{"formula": "GaN(10-10), with one F on each top Ga and one H on each top N", "case": "surface N atom (bonded to 3 Ga; accepting an H bond from N; 1.6 Å below the adsorbate-free surface's top heavy atom) beside reacted Hf(NMe2)4 (turned into C8H25HfN4 (with H from the slab, on F)), surface concentration Γ = 1.01 nm⁻²", "xc": "r²SCAN+rVV10", "remark": "other products may be lower", "d(N–Ga) [Å]": 1.87, "hydrogen-bond distance to the H of the donor N–H group [Å]": 2.06}
{"formula": "zincblende gallium monoarsenide", "case": "complex formed by a nitrogen substitutional on arsenic and a missing arsenic atom, charge state +3, Cs symmetry", "xc": "RPBE at r²SCAN's lattice", "smallest bond length r(N–Ga) at the defect centre (64-site cell, one-point Brillouin-zone sampling) [Å]": 1.976}